DFT results

r2SCAN meta-GGA run on ScGaO3 (space group R-3) finished: B_0 = 209 GPa